Simulation summary

amorphous form of InGaZnO₄, Ga atom (bonded to 4 O at 1.82 to 1.98 Å), pristine, quenched model 5 by LAK on r²SCAN geometries (remark: such values missed their lab check; a learned potential made the glass) -> ⁷¹Ga quadrupolar coupling constant C_Q 27.0 MHz